We ran r²SCAN on IrCo [P-3m1] and found that its magnetic moment is 0.98 μB/atom.
We ran HSE on the (0001) Bi3Se3O surface [P63/m] (9.0 Å film) (remark: doubtful: it includes the strain energy of another functional's geometry) and found that its surface energy is 0.16 J/m2.